DFT results

Calculations on the reaction SiH<sub>4</sub>* + Cl* → SiH<sub>3</sub>* + HCl* on Mo(110) precovered with 8.9 Cl per nm² (1.12 nm² cell) with optB88-vdW//rev-vdW-DF2 (remark: not checked against measurements; an adsorbed state may be short-lived; it may split as it lands; the layer rearranges into a higher form than its reference, and a lower one may exist) yield a reaction energy (each species adsorbed separately) of 0.93 eV.
Calculations on a-In-Ga-Zn-O (In:Ga:Zn = 10:1:1) containing an O_i defect (mean over 3 sites with 3 In + 1 Zn around the defect's anion, Fermi level at the conduction band minimum, against ½O2) with hybrid DFT (HSE06) (remark: a learned potential made the glass; not checked against measurements, and a related check on crystals missed) yield a formation energy (charge -2) of -0.45 eV.
Calculations on the reaction Ru(dmbd)(CO)3* → Ru(dmbd)(CO)2* + CO* on Ru(0001) (dmbd: 2,3-dimethylbutadiene) with harmonic transition-state theory on optB88-vdW//rev-vdW-DF2 (remark: the same calculation in rev-vdW-DF2 missed its lab check on barriers) yield a log10 of the backward rate constant in s⁻¹ (300 °C, per site at unit coverages) of 5.7 and a log10 of the reaction probability per collision from the gas (300 °C) of 0.0.
Calculations on interstitial H at the Σ5(310)[001] STGB in CsCl-type NiAl (3.86 solute atoms per nm²) with r2SCAN + Landauer transport (remark: this method missed its lab check on pure metals' clean boundaries) yield a specific resistance added to the clean boundary's of 0.111 fΩ m², a specific resistance of 0.685 fΩ m², a mean electron reflection probability of 40.7 % and a Landauer conductance per area of 0.5937 ×10¹⁵ S/m².
With DFT (r2SCAN), we obtain for an O atom (bonded to 3 In; 3.10 Å from the defect) at interstitial H (charge -1; as a hydroxyl; nearest metals In at 2.6 Å, In at 2.7 Å, In at 2.8 Å, In at 2.9 Å and In at 2.9 Å) in amorphous In-Zn-O with In:Zn = 5:1 (remark: not checked against measurements; a learned potential made the glass; it may ionize in a larger cell; metals trap two of the electrons, and in HSE06 such forms are almost never as stable as charge +1; includes a lasting rearrangement of the glass; without the cell's charged background, about 0.2 eV higher per unit of positive charge; with the core hole its sign may differ) an initial-state O 1s binding-energy shift (relative to its element's mean in the defect-free film) of 0.18 eV and an initial-state O 1s binding-energy shift (relative to the same atom without the defect) of -0.18 eV.
With rev-vdW-DF2//r2SCAN+rVV10, we obtain for the reaction GeH4 → GeH3* + H* (with the H going to the surface's O) on amorphous HfO2 with 6.7 OH per nm² (1.19 nm² cell) (remark: r2SCAN+rVV10 missed its lab check on barriers; one patch of a glass that a learned potential made; other bonds change too) an activation barrier (from the adsorbed state) of 0.85 eV and a transition-state energy (relative to the separated reactants) of 0.53 eV.
With r2SCAN+rVV10, we obtain for W(CO)<sub>6</sub>(ads) on surface-fluorinated monoclinic-phase ZrO<sub>2</sub>(-111) with 18.0 F per 100 Å² (coverage 0.75 per nm², intact) (remark: the surface is metastable, as it has a lower form; a bond of the surface opens) a shortest bond from adsorbate O to surface Zr of 2.48 Å, a largest change in W-C bond length on adsorption of -0.054 Å and a largest change in C-O bond length on adsorption of 0.021 Å.
Calculations on Si-N bond breaking by H2O in the water-solvated Si(NH<sub>2</sub>)<sub>3</sub>-N(CH<sub>3</sub>)SiH<sub>3</sub> cluster model of SiCN (3 further explicit waters, in pure water, associative path) with ωB97M-V/C-PCM//B3LYP-D4 (remark: this method missed its lab check; probably overstates the barrier, as another protonated group would leave first; ωB97M-V's Si-N barriers are far below those from measured etch rates) yield a Gibbs energy barrier at 25 °C (largest rise from the reactants or any minimum reached first, even off the path) of 90.4 kJ/mol and a log10 of the Eyring rate per bond in s⁻¹ (25 °C, in pure water) of -3.0.
With PW6B95-D3(BJ)//ωB97X-D3(BJ), we obtain for an intermediate of the gas-phase oxidative addition Ru(dmbd)(CO)2 + H2 → RuH2(dmbd)(CO)2 (singlet, with both the old and the new bonds; dmbd: 2,3-dimethylbutadiene) (remark: not checked against measurements) an enthalpy at 298 K relative to the separated reactants of -62.8 kJ/mol.
With LAK on r2SCAN geometries, we obtain for a Ga atom (bonded to 5 O; 1.96 Å from the defect) at an O vacancy (charge +2; the missing O was bonded to 3 Ga; nearest metals Ga at 2.0 Å, Ga at 2.1 Å, Ga at 2.2 Å, Zn at 2.7 Å and Zn at 3.1 Å) in amorphous In-Ga-Zn oxide (In:Ga:Zn = 1:2:1) (remark: such values missed their lab check; a learned potential made the glass) a quadrupole coupling C_Q of ⁷¹Ga of 20.1 MHz.
With rev-vdW-DF2, we obtain for TiI₄* + AlI₂* → AlI₃* + TiI₃* on Al₃Ti(110) (Al termination) (remark: this method missed its lab check; close to its periodic image, so may depend on the cell's size; further bonds break past the saddle) an activation barrier from the separately adsorbed reactants of 0.22 eV.
Calculations on the reaction O-H* + Ru(tmm)(CO)3 → O-Ru(CO)3(tmm·H)* (Ru(tmm)(CO)3 = tricarbonyl(trimethylenemethane)ruthenium) on methylated amorphous SiO<sub>2</sub> as a model for SiOCH, with 2.8 Si–CH<sub>3</sub> nm⁻² and 1.4 OH nm⁻² (1.45 nm² cell, gas at 10 Pa) with transition-state theory on ωB97M-V//r2SCAN+rVV10 (remark: r2SCAN+rVV10 missed its lab check on sticking probabilities; one patch of a glass that a learned potential made; the saddle may be that of another motion; the slab may have a lower form) yield a Arrhenius activation energy of the reaction from the adsorbed state (250 °C) of 1.25 eV, a log10 of the rate constant of the reaction from the adsorbed state in s⁻¹ (250 °C) of 1.0, a log10 of the reverse rate constant in s⁻¹ (250 °C) of -1.0 and a log10 of the forward rate per site in s⁻¹, ignoring the reverse reaction (250 °C) of -7.3.
Calculations on SiMe3(OMe) adsorbed on a free monolayer of MoS2 (coverage 0.72 per nm², intact) with RPA@PBEsol//r2SCAN+rVV10 (remark: not checked against measurements) yield an adsorption energy (negative if bound) of -0.34 eV.
With LAK on r2SCAN geometries, we obtain for an O atom (neighbours Ga at 1.88 Å (which has 5 O), Zn at 2.08 Å (5 O), In at 2.09 Å (5 O), Zn at 2.19 Å (5 O); 3.2 Å from the defect) at an O vacancy holding one H (charge +1; as H on metal; the missing O was bonded to 3 In; nearest metals In at 2.1 Å, In at 2.2 Å, In at 2.6 Å, Zn at 3.3 Å and Zn at 3.5 Å) in amorphous InGaZnO_x (In/Ga/Zn molar ratio 3/1/2) (remark: such values missed their lab check; a learned potential made the glass) a quadrupole coupling C_Q of ¹⁷O of 3.33 MHz and a field-gradient asymmetry η of 0.78.
With PBEsol ΔSCF on r2SCAN+rVV10 geometries, we obtain for a C atom (bonded to 2 H, C and S) of intact adsorbed EtSH on OH-terminated amorphous Al<sub>2</sub>O<sub>3</sub> (7.2 OH nm⁻²) (coverage 0.90 per nm²) (remark: not checked against measurements; one small patch, and a learned potential made the glass; the surface is metastable, as it has a lower form) a core-level C 1s binding-energy shift (relative to C bonded to 2 H, C and S in gaseous EtSH) of -0.37 eV.
Calculations on the gas-phase dissociative ionization e⁻ + i-C3F7I → i-C3F7⁺ + I + 2 e⁻ (parent molecule: heptafluoro-2-iodopropane) with B2GP-PLYP-D3(BJ)//ωB97X-D3(BJ) (remark: this method's mean absolute error is over its lab check's limit) yield a thermochemical threshold energy at 0 K of 12.12 eV.